{"compound": "periclase (MgO)", "system": "substitutional nickel on the magnesium site (Ni_Mg), neutral defect with 2 unpaired electrons", "method": "r2SCAN", "diagonal element of the isotropic on-site force-constant matrix of Ni [eV/Å²]": 12.7}
{"compound": "zinc blende AlAs", "space_group": "F-43m", "system": "interstitial nickel (Ni_i), neutral charge state", "method": "PBEsol", "remark": "rough, as an atom is too loosely held to be harmonic", "smallest eigenvalue of the on-site force-constant matrix of Ni [eV/Å²]": 1.2, "intermediate principal on-site spring constant k_mid of nickel [eV/Å²]": 5.4, "on-site force constant of Ni along the stiffest direction [eV/Å²]": 5.4}
{"compound": "c-BP", "system": "interstitial nickel (Ni_i), neutral charge state", "method": "HSE06", "diagonal element of the isotropic on-site force-constant matrix of Ni [eV/Å²]": 6.2}
{"compound": "cubic AsB", "space_group": "F-43m", "system": "interstitial nickel (Ni_i), neutral charge state", "method": "HSE06", "diagonal element of the isotropic on-site force-constant matrix of Ni [eV/Å²]": 3.4}